1. Nb3Ru5Ir4 (Pmmm), on the lattice of Nb3Ru5Co4: HSE06 electronic DOS in a window of about ±0.4 eV centered on the Fermi energy 0.588 states/eV per atom
2. AuBiAs (P213): WC electronic DOS in a window of about ±0.4 eV centered on the Fermi energy 0.443 states/eV per atom
3. LaPdSb2 (P4/nmm), on the lattice of UPdSb2: PBEsol+D3(BJ) electronic DOS in a window of about ±0.4 eV centered on the Fermi energy 0.591 states/eV per atom
4. Ca2V3O8 (C2/m), -1.5% biaxial strain in the (001) plane: PBEsol electronic DOS in a window of about ±0.4 eV centered on the Fermi energy 0.510 states/eV per atom, DOS spin polarization near E_F 70.59 %, maximum site-projected spin moment 0.860 Bohr magnetons, total energy per atom referenced to zero strain 3.827 meV atom⁻¹, mean biaxial stress (tension positive) -2.432 GPa
5. Cu9In2Ge (P4/mmm), +1% biaxial strain in the (110) plane: r²SCAN+SOC electronic DOS in a window of about ±0.4 eV centered on the Fermi energy 0.296 states/eV per atom, total energy per atom referenced to zero strain 1.888 meV atom⁻¹, mean biaxial stress (tension positive) 2.191 GPa
6. Ta4MoSSe9 (R3m): r2SCAN electronic DOS in a window of about ±0.4 eV centered on the Fermi energy 0.512 states/eV per atom
7. WPtNi4Si6 (P4mm): HSEsol electronic DOS in a window of about ±0.4 eV centered on the Fermi energy 0.222 states/eV per atom
8. MoNbSeTe3 (P3m1): rVV10 electronic DOS in a window of about ±0.4 eV centered on the Fermi energy 0.478 states/eV per atom, DOS spin polarization near E_F -6.07 %, maximum site-projected spin moment 0.386 Bohr magnetons
9. SrCoNiP2 (F222), F222 order: SCAN+rVV10 electronic DOS in a window of about ±0.4 eV centered on the Fermi energy 0.563 states/eV per atom, DOS spin polarization near E_F 2.05 %, maximum site-projected spin moment 0.987 Bohr magnetons
10. ZrVO4 (P2/c), no spin: PBEsol electronic DOS in a window of about ±0.4 eV centered on the Fermi energy 0.650 states/eV per atom, energy relative to the solution obtained from ferromagnetic initial spins 175.8 meV per V atom
11. Cd2Sn2HgTe5 (P-1), P-1 order with 56% unlike pairs: HSE06 electronic DOS in a window of about ±0.4 eV centered on the Fermi energy 0.207 states/eV per atom
12. Hf2S2TeSe (Imm2): PBEsol electronic DOS in a window of about ±0.4 eV centered on the Fermi energy 0.150 states/eV per atom
13. Pu3Cd (P4mm): HSE12s electronic DOS in a window of about ±0.4 eV centered on the Fermi energy 0.668 states/eV per atom, maximum site-projected spin moment 4.414 Bohr magnetons
14. Co3Zn2B2 (Cmmm), spins alternating (100) planes: r2SCAN electronic DOS in a window of about ±0.4 eV centered on the Fermi energy 0.399 states/eV per atom, maximum site-projected spin moment 1.602 Bohr magnetons
15. CaCuAuSn2 (P1): SOGGA electronic DOS in a window of about ±0.4 eV centered on the Fermi energy 0.387 states/eV per atom
16. NiIn2O4 (Fd-3m), spins ferromagnetic: PBEsol electronic DOS in a window of about ±0.4 eV centered on the Fermi energy 0.448 states/eV per atom, DOS spin polarization near E_F -98.99 %, maximum site-projected spin moment 1.556 Bohr magnetons